Computed values

| formula | symmetry | functional | maximum spin moment within an atomic sphere [Bohr magnetons] |
|---|---|---|---|
| Mn3Se2S2 | P-1, triclinic | r2SCAN | 4.09 |